KLuTe2 (R-3m)
functional: PBEsol
static dielectric constant ε_0: 13.4

Cs3AgTe (P63/m)
functional: r²SCAN+rVV10
calculated band gap: 0.00 eV